Cd15AgO8Te8 (space group C2) by DFT (r2SCAN) (remark: the magnetic order is undecided) → magnetic moment per atom 0.0 μB per atom
AlTlZr6 (space group P4/mmm) by DFT (r2SCAN) → magnetic moment per atom 0.0 μB per atom
Hf23NiN12 (space group Pmm2) by DFT (r2SCAN) → magnetic moment per atom 0.0 μB per atom
V7NbLa8O32 (space group P1) by hybrid DFT (HSE06) → magnetic moment per atom 0.0 μB per atom
LaMoO4 (space group P21/c) by hybrid DFT (HSE06) → magnetic moment per atom 0.0 μB per atom
Cd8Mg7SrTe8Se8 (space group P1) by HSEsol → magnetic moment per atom 0.0 μB per atom
MoZrO4 (space group I41/amd) by r²SCAN+U+rVV10 → magnetic moment per atom 0.3 μB per atom
Zr6ON2 (space group P-31m) by DFT (r2SCAN) → magnetic moment per atom 0.0 μB per atom
Hf6BeSb2 (space group P-62m) by r²SCAN+rVV10 → magnetic moment per atom 0.0 μB per atom
SnLa2Te (space group I41/amd) by DFT (r2SCAN) → magnetic moment per atom 0.0 μB per atom
CdK2GeS4 (space group I-42m) by r²SCAN+rVV10 → magnetic moment per atom 0.0 μB per atom
CuPm6S5 (space group C2/m) by DFT (r2SCAN) (remark: 4f moments left out) → magnetic moment per atom 0.0 μB per atom